| crystal | space group | case | method | remark | E_form [eV] |
|---|---|---|---|---|---|
| Ge7S2Se3Te2 | Cm | neutral S-on-Te antisite (site 2 of 2), 42-atom cell, from the pure elements | LDA | doubtful: it includes the strain energy of another functional's geometry | -0.24 |
| Zn3CdCsAs3 | #25 | neutral zinc monovacancy (site 3 of 3), 32-atom cell, μi = μi(pure element) | r2SCAN+rVV10 | - | 1.31 |
| ReIn6O12 | #148 | neutral oxygen monovacancy (3-fold site), 38-atom cell, μi = μi(pure element) | r²SCAN | doubtful | 3.60 |
| Ga8Al3 | C2/m | neutral Ga interstitial, 44-atom cell, Ga-rich | PBEsol | doubtful | 0.84 |
| Ag3Au2La4 | #164 | neutral silver monovacancy (11-fold site), 36-atom cell, μi = μi(pure element) | r²SCAN | doubtful: it includes the strain energy of another functional's geometry | 0.51 |
| ZnRh3La2Si4 | #115 | neutral zinc monovacancy, 40-atom cell, μi = μi(pure element) | r²SCAN | - | 1.29 |
| In5Hf4Mg | #123 | neutral indium-on-magnesium antisite, 40-atom cell, μi = μi(pure element) | r²SCAN | - | 0.66 |
| AlRh2Sc3 | #123 | neutral rhodium-on-scandium antisite (next to 4 Al, 4 Rh and 6 Sc), 24-atom cell, μi = μi(pure element) | r²SCAN | - | 0.56 |
| La2Ir4CuAs3 | P-4m2 | neutral As interstitial, 30-atom cell, from the pure elements | HSE06 | doubtful: it includes the strain energy of another functional's geometry | 2.42 |
| Cd3Mg5S8 | #81 | neutral cadmium-on-magnesium antisite (site 4 of 4), 32-atom cell, μi = μi(pure element) | PBEsol | - | 1.60 |
| SnGa5Ba5 | #187 | neutral native barium interstitial, 33-atom cell, μi = μi(pure element) | SevenNet-l3i5 (machine-learned potential) | - | 2.30 |
| IrPbKH6 | #156 | neutral potassium monovacancy, 72-atom cell, μi = μi(pure element) | PBEsol | - | 2.66 |
| SnSi2 | #10 | neutral silicon monovacancy (site 1 of 4), 24-atom cell, Sn-rich growth conditions | MS-PBEl | doubtful: it includes the strain energy of another functional's geometry | 1.82 |
| InLaF6 | #225 | neutral native lanthanum interstitial, 32-atom cell, μi = μi(pure element) | PBEsol | doubtful | -0.53 |
| NbTa2TiC4 | #123 | neutral titanium-on-tantalum antisite, 32-atom cell, μi = μi(pure element) | rMS-RPBEl | doubtful: it includes the strain energy of another functional's geometry | -0.72 |
| Sn2CaBaO6 | #31 | neutral oxygen monovacancy (site 1 of 4), 40-atom cell, μi = μi(pure element) | r2SCAN+rVV10 | - | 4.63 |
| La6Rh2CoPt | R3 | neutral H interstitial, 30-atom cell, from the pure elements | r²SCAN | - | -0.70 |
| CaSb2F12 | C2 | neutral F vacancy (site 1 of 6), 45-atom cell, from the pure elements | LDA | doubtful: it includes the strain energy of another functional's geometry | 4.21 |
| La2Ca4As3O2 | #139 | neutral native oxygen interstitial, 44-atom cell, μi = μi(pure element) | PBEsol | - | -4.89 |
| AgS2 | P2/c | neutral S vacancy (site 1 of 2), 24-atom cell, Ag-rich | PBEsol | - | 1.21 |
| ScHfPt6 | P4/mmm | neutral Hf vacancy, 32-atom cell, from the pure elements | PBEsol | - | 5.51 |
| Co5Ru3Si8 | #146 | neutral ruthenium-on-cobalt antisite (next to 7 Si), 32-atom cell, μi = μi(pure element) | SevenNet-0 (machine-learned potential) | - | -0.04 |
| HfZr2Ti3N6 | P2/m | neutral Ti vacancy (site 1 of 2), 24-atom cell, from the pure elements | PBEsol | - | 2.79 |
| V2Zr2HfN5 | #166 | neutral nitrogen monovacancy (next to 3 V and 3 Zr), 40-atom cell, μi = μi(pure element) | PBEsol | doubtful | 2.04 |
| Co3Ru3WTi | #99 | neutral titanium monovacancy, 32-atom cell, μi = μi(pure element) | PBEsol | - | 4.33 |
| PdSbF6 | #225 | neutral native palladium interstitial, 32-atom cell, μi = μi(pure element) | r²SCAN | - | 2.84 |
| ScYSe2 | #160 | neutral yttrium monovacancy, 28-atom cell, μi = μi(pure element) | r2SCAN+SOC | doubtful: it includes the strain energy of another functional's geometry | 1.42 |
| FeMg2O4 | #141 | neutral oxygen monovacancy, 28-atom cell, μi = μi(pure element) | PBEsol | - | 2.18 |
| TiNb2Ge6 | C222 | neutral Ge vacancy (next to 5 Ge, 2 Nb and 3 Ti), 36-atom cell, from the pure elements | BLYP | doubtful: it includes the strain energy of another functional's geometry | 0.51 |
| BiAu3Sr4 | #139 | neutral gold monovacancy (8-fold site), 32-atom cell, μi = μi(pure element) | r²SCAN | - | 1.41 |
| SrPt3 | R-3m | neutral Sr vacancy (16-fold site), 36-atom cell, Pt-rich | PET-OMAD-S (machine-learned potential) | - | 0.94 |
| Al6PtBa | #123 | neutral platinum monovacancy, 32-atom cell, μi = μi(pure element) | PBEsol | - | 4.10 |